DFT results

DFT (LDA) run on Bi2MgO4 (C2/m, #12), under 6 GPa finished: hole mass (harmonic mean over directions) = 0.795 m_e